delta-tungsten mononitride; PBE; ΔE_f: -0.27 eV atom⁻¹; vs measured: formation enthalpy -24.5 kJ/mol, or -0.127 eV/atom (δ, WC-type, 298 K)